[rSCAN] Mg2SiGeO6 in R3 (remark: doubtful: it includes the strain energy of another functional's geometry): mixing enthalpy with respect to R-3 MgGeO3 and R-3 MgSiO3 = 6.833 meV atom⁻¹